{"formula": "the reaction SiH4* → SiH3* + H* on Ru(0001) precovered with 3.1 Me-amd per nm²", "case": "1.59 nm² cell, Me-amd: N,N'-dimethylacetamidinate", "xc": "harmonic transition-state theory on rev-vdW-DF2", "remark": "this method missed its lab check on clean surfaces' barriers; any barrier to entering the layer is left out", "decadic logarithm of the reactive sticking coefficient at 300 °C in the absence of blocking by the layer": 0.0}